First-principles data

formula  symmetry  method  result
La6Co2Pt  No. 162  r2SCAN+rVV10  imaginary dielectric function ε2 (interband only) at 0.5 eV 62; imaginary dielectric function ε2 (interband only) at 0.75 eV 43; imaginary dielectric function ε2 (interband only) at 1 eV 39; imaginary dielectric function ε2 (interband only) at 1.25 eV 34; imaginary dielectric function ε2 (interband only) at 1.5 eV 24; imaginary dielectric function ε2 (interband only) at 2 eV 14
Ca3PdAg2  No. 65  r²SCAN  imaginary dielectric function ε2 (interband only) at 0.5 eV 15; imaginary dielectric function ε2 (interband only) at 0.75 eV 11; imaginary dielectric function ε2 (interband only) at 1 eV 16; imaginary dielectric function ε2 (interband only) at 1.25 eV 20; imaginary dielectric function ε2 (interband only) at 1.5 eV 20; imaginary dielectric function ε2 (interband only) at 2 eV 6.2
Hf3RhPd2Al3  No. 189  r²SCAN  imaginary dielectric function ε2 (interband only) at 3 eV 13; imaginary dielectric function ε2 (interband only) at 5 eV 8.2
ScCoSi2  No. 63  r²SCAN  imaginary dielectric function ε2 (interband only) at 0.5 eV 17; imaginary dielectric function ε2 (interband only) at 0.75 eV 22; imaginary dielectric function ε2 (interband only) at 1 eV 24; imaginary dielectric function ε2 (interband only) at 1.25 eV 22; imaginary dielectric function ε2 (interband only) at 1.5 eV 22; imaginary dielectric function ε2 (interband only) at 2 eV 19
LaYIn2  No. 225  r²SCAN  imaginary dielectric function ε2 (interband only) at 3 eV 9.2; imaginary dielectric function ε2 (interband only) at 5 eV 5.3
WPd2Pt  No. 99  r²SCAN  imaginary dielectric function ε2 (interband only) at 3 eV 19; imaginary dielectric function ε2 (interband only) at 5 eV 6.9
SrFeOsO6  No. 149  r2SCAN+U  imaginary dielectric function ε2 (interband only) at 3 eV 8.2; imaginary dielectric function ε2 (interband only) at 5 eV 4.0
ordered ZnGa1.5Al0.5  No. 65  r²SCAN  imaginary dielectric function ε2 (interband only) at 0.5 eV 48; imaginary dielectric function ε2 (interband only) at 0.75 eV 19; imaginary dielectric function ε2 (interband only) at 1 eV 34; imaginary dielectric function ε2 (interband only) at 1.25 eV 43; imaginary dielectric function ε2 (interband only) at 1.5 eV 36; imaginary dielectric function ε2 (interband only) at 2 eV 23
D03-ordered CrFe3  -  r²SCAN  imaginary dielectric function ε2 (interband only) at 0.5 eV 119; imaginary dielectric function ε2 (interband only) at 0.75 eV 50; imaginary dielectric function ε2 (interband only) at 1 eV 32; imaginary dielectric function ε2 (interband only) at 1.25 eV 31; imaginary dielectric function ε2 (interband only) at 1.5 eV 33; imaginary dielectric function ε2 (interband only) at 2 eV 30
Ti4FeIr5  P4/mmm  r²SCAN  imaginary dielectric function ε2 (interband only) at 0.5 eV 51; imaginary dielectric function ε2 (interband only) at 0.75 eV 45; imaginary dielectric function ε2 (interband only) at 1 eV 31; imaginary dielectric function ε2 (interband only) at 1.25 eV 20; imaginary dielectric function ε2 (interband only) at 1.5 eV 17; imaginary dielectric function ε2 (interband only) at 2 eV 20
PdAu2Bi2Sb2  No. 12  r2SCAN+rVV10  imaginary dielectric function ε2 (interband only) at 3 eV 13; imaginary dielectric function ε2 (interband only) at 5 eV 5.6
LaNi3AuGa  No. 10  r²SCAN  imaginary dielectric function ε2 (interband only) at 3 eV 9.9; imaginary dielectric function ε2 (interband only) at 5 eV 6.0
TbRh3C  Pm-3m  r²SCAN  imaginary dielectric function ε2 (interband only) at 3 eV 17; imaginary dielectric function ε2 (interband only) at 5 eV 13
LaPtGeSi2  No. 107  r²SCAN  imaginary dielectric function ε2 (interband only) at 0.5 eV 30; imaginary dielectric function ε2 (interband only) at 0.75 eV 36; imaginary dielectric function ε2 (interband only) at 1 eV 22; imaginary dielectric function ε2 (interband only) at 1.25 eV 20; imaginary dielectric function ε2 (interband only) at 1.5 eV 24; imaginary dielectric function ε2 (interband only) at 2 eV 24
ordered LaPd2Sb1.5P0.5  No. 115  r²SCAN  imaginary dielectric function ε2 (interband only) at 3 eV 11; imaginary dielectric function ε2 (interband only) at 5 eV 7.5
Y3Ag2Ge4  No. 12  r²SCAN  imaginary dielectric function ε2 (interband only) at 3 eV 14; imaginary dielectric function ε2 (interband only) at 5 eV 8.5
Sc3Mg2Zn2  No. 12  r²SCAN  imaginary dielectric function ε2 (interband only) at 0.5 eV 69; imaginary dielectric function ε2 (interband only) at 0.75 eV 36; imaginary dielectric function ε2 (interband only) at 1 eV 29; imaginary dielectric function ε2 (interband only) at 1.25 eV 25; imaginary dielectric function ε2 (interband only) at 1.5 eV 21; imaginary dielectric function ε2 (interband only) at 2 eV 16
Li3Mg4Cu  No. 123  r²SCAN  imaginary dielectric function ε2 (interband only) at 0.5 eV 38; imaginary dielectric function ε2 (interband only) at 0.75 eV 12; imaginary dielectric function ε2 (interband only) at 1 eV 5.0; imaginary dielectric function ε2 (interband only) at 1.25 eV 5.7; imaginary dielectric function ε2 (interband only) at 1.5 eV 9.2; imaginary dielectric function ε2 (interband only) at 2 eV 15
TaRhPt  No. 44  r²SCAN  imaginary dielectric function ε2 (interband only) at 0.5 eV 50; imaginary dielectric function ε2 (interband only) at 0.75 eV 46; imaginary dielectric function ε2 (interband only) at 1 eV 40; imaginary dielectric function ε2 (interband only) at 1.25 eV 29; imaginary dielectric function ε2 (interband only) at 1.5 eV 23; imaginary dielectric function ε2 (interband only) at 2 eV 18
La7Sn3N2  No. 65  r²SCAN  imaginary dielectric function ε2 (interband only) at 0.5 eV 41; imaginary dielectric function ε2 (interband only) at 0.75 eV 28; imaginary dielectric function ε2 (interband only) at 1 eV 22; imaginary dielectric function ε2 (interband only) at 1.25 eV 17; imaginary dielectric function ε2 (interband only) at 1.5 eV 16; imaginary dielectric function ε2 (interband only) at 2 eV 16
LaPdSb  No. 194  r2SCAN+rVV10  imaginary dielectric function ε2 (interband only) at 0.5 eV 1.3; imaginary dielectric function ε2 (interband only) at 0.75 eV 1.2; imaginary dielectric function ε2 (interband only) at 1 eV 1.7; imaginary dielectric function ε2 (interband only) at 1.25 eV 25; imaginary dielectric function ε2 (interband only) at 1.5 eV 30; imaginary dielectric function ε2 (interband only) at 2 eV 18
La6Ni4RuAl3Sn  No. 187  r²SCAN  imaginary dielectric function ε2 (interband only) at 3 eV 14; imaginary dielectric function ε2 (interband only) at 5 eV 7.4
ordered SrPtGa0.5Al0.5  No. 72  r²SCAN  imaginary dielectric function ε2 (interband only) at 0.5 eV 31; imaginary dielectric function ε2 (interband only) at 0.75 eV 23; imaginary dielectric function ε2 (interband only) at 1 eV 21; imaginary dielectric function ε2 (interband only) at 1.25 eV 18; imaginary dielectric function ε2 (interband only) at 1.5 eV 13; imaginary dielectric function ε2 (interband only) at 2 eV 9.8
Ra4TeI5  No. 71  r2SCAN+rVV10  imaginary dielectric function ε2 (interband only) at 3 eV 0.17; imaginary dielectric function ε2 (interband only) at 5 eV 2.8
La2Pd4AlSi3  No. 115  r²SCAN  imaginary dielectric function ε2 (interband only) at 0.5 eV 90; imaginary dielectric function ε2 (interband only) at 0.75 eV 45; imaginary dielectric function ε2 (interband only) at 1 eV 26; imaginary dielectric function ε2 (interband only) at 1.25 eV 16; imaginary dielectric function ε2 (interband only) at 1.5 eV 14; imaginary dielectric function ε2 (interband only) at 2 eV 13
filled skutterudite NdOs4As12  -  r²SCAN  imaginary dielectric function ε2 (interband only) at 0.5 eV 11; imaginary dielectric function ε2 (interband only) at 0.75 eV 3.2; imaginary dielectric function ε2 (interband only) at 1 eV 4.3; imaginary dielectric function ε2 (interband only) at 1.25 eV 4.5; imaginary dielectric function ε2 (interband only) at 1.5 eV 13; imaginary dielectric function ε2 (interband only) at 2 eV 13
YZrMo4  No. 216  r²SCAN  imaginary dielectric function ε2 (interband only) at 3 eV 17; imaginary dielectric function ε2 (interband only) at 5 eV 10
Ti5Os2  No. 166  r²SCAN  imaginary dielectric function ε2 (interband only) at 0.5 eV 39; imaginary dielectric function ε2 (interband only) at 0.75 eV 35; imaginary dielectric function ε2 (interband only) at 1 eV 23; imaginary dielectric function ε2 (interband only) at 1.25 eV 19; imaginary dielectric function ε2 (interband only) at 1.5 eV 22; imaginary dielectric function ε2 (interband only) at 2 eV 23
MgRhGa2  No. 14  r²SCAN  imaginary dielectric function ε2 (interband only) at 3 eV 16; imaginary dielectric function ε2 (interband only) at 5 eV 9.8
IrAuZn  P4/nmm  r²SCAN  imaginary dielectric function ε2 (interband only) at 0.5 eV 45; imaginary dielectric function ε2 (interband only) at 0.75 eV 33; imaginary dielectric function ε2 (interband only) at 1 eV 43; imaginary dielectric function ε2 (interband only) at 1.25 eV 31; imaginary dielectric function ε2 (interband only) at 1.5 eV 36; imaginary dielectric function ε2 (interband only) at 2 eV 26
CaAuIn  No. 189  r²SCAN  imaginary dielectric function ε2 (interband only) at 3 eV 8.3; imaginary dielectric function ε2 (interband only) at 5 eV 4.8
Mg2PdIn  No. 194  r²SCAN  imaginary dielectric function ε2 (interband only) at 0.5 eV 37; imaginary dielectric function ε2 (interband only) at 0.75 eV 14; imaginary dielectric function ε2 (interband only) at 1 eV 9.0; imaginary dielectric function ε2 (interband only) at 1.25 eV 9.6; imaginary dielectric function ε2 (interband only) at 1.5 eV 16; imaginary dielectric function ε2 (interband only) at 2 eV 19